{"formula": "ScRh/H-terminated diamond(110)", "xc": "r2SCAN with HSE06 band edges", "remark": "this method failed its lab check", "Schottky barrier to the conduction band [eV]": 4.66, "Schottky barrier to the valence band [eV]": 0.64}
{"formula": "amorphous Al0.5Sn0.5O1.5N0.17 on 4H-SiC", "xc": "r2SCAN with hybrid band edges", "remark": "a learned potential made the glass; this method failed a lab check: barrier for electrons", "ΔEc (Al0.5Sn0.5O1.5N0.17 relative to 4H-SiC) [eV]": -1.10}
{"formula": "R-3m Pt2Te3(0001) on R-3m CuAlO2(01-12)", "xc": "r2SCAN+rVV10", "remark": "this method failed a lab check: work of separation", "ideal work of separation (W_sep) [J m⁻²]": 0.42}
{"formula": "Pbam PbZrO3(001) on R-3m LaCuO2(01-12)", "xc": "r2SCAN+rVV10", "ideal work of separation (W_sep) [J m⁻²]": 1.29, "d_min (film–substrate) [angstrom]": 2.16, "interface dipole (ID) [eV]": 0.60}
{"formula": "Al0.375Ga0.625As0.875P0.125/In0.3125Al0.125Ga0.5625P heterostructure (substrate: GaAs(001))", "xc": "HSE06+SOC", "ΔEc (In0.3125Al0.125Ga0.5625P relative to Al0.375Ga0.625As0.875P0.125) [eV]": -0.112, "ΔEv (Al0.375Ga0.625As0.875P0.125 relative to In0.3125Al0.125Ga0.5625P) [eV]": 0.231, "theoretical band gap of Al0.375Ga0.625As0.875P0.125 [eV]": 1.904, "theoretical band gap of In0.3125Al0.125Ga0.5625P [eV]": 2.023}
{"formula": "MgS1−xTex (x = 0.0625)/gallium arsenide heterostructure (substrate: GaAs(110))", "xc": "HSE06+SOC", "ΔEv (MgS0.9375Te0.0625 relative to GaAs) [eV]": -1.841, "theoretical band gap of MgS0.9375Te0.0625 [eV]": 3.644, "theoretical band gap of GaAs [eV]": 1.304}
{"formula": "hexagonal carbon(0001)/orthorhombic germanium difluoride (011) interface", "xc": "r2SCAN+rVV10", "d_min (film–substrate) [angstrom]": 3.10, "interface dipole (ID) [eV]": -0.20}
{"formula": "LaAlxLu1−xO3 (x = 0.5)/lead metastannate heterostructure (substrate: PbSnO3(001))", "xc": "a dielectric-dependent hybrid+SOC", "ΔEv (LaAl0.5Lu0.5O3 relative to PbSnO3) [eV]": -0.507, "theoretical band gap of LaAl0.5Lu0.5O3 [eV]": 6.409, "theoretical band gap of PbSnO3 [eV]": 3.003}